{"formula": "Cl6 Cr1 Mn1 Na1", "sg": "P-31c", "xc": "r2SCAN+U", "convex hull distance ΔE_hull [meV atom⁻¹]": 2, "ρ_calc [g cm⁻³]": 2.70}